Q: What does DFT-r2SCAN give for Zr2Co2Sn in P4/mbm (remark: metallic, and in good metals electrons carry most of the heat)?
A: The bulk-to-shear modulus ratio is 1.82, the longitudinal sound velocity is 5.34 km/s, the transverse elastic wave velocity v<sub>t</sub> is 3.01 km/s, the v<sub>m</sub> is 3.35 km/s, the Debye temperature is 385 K and the minimum lattice thermal conductivity is 0.94 W/m-K.

Task: estimate the DFT-r2SCAN result for K2CdPt2O6 in C2/m.
Answer: bulk-to-shear modulus ratio 2.21, longitudinal sound velocity 4.47 km/s, transverse elastic wave velocity v<sub>t</sub> 2.37 km/s, v<sub>m</sub> 2.65 km/s, Debye temperature 323 K and minimum lattice thermal conductivity 0.86 W/m-K